r2SCAN+rVV10 predicts that a single Ti atom adsorbed on clean TiN(100) (remark: the program warned about an electronic state) has an adatom–N bond length (shortest) at the most stable site of 1.90 angstrom, a height above the topmost atom of the clean surface at the most stable adsorption site of 1.88 angstrom, a net atomic charge from Bader analysis at the most stable site of 0.38 e and an adatom spin moment magnitude (Hirshfeld) at the preferred adsorption site of 1.26 Bohr magnetons.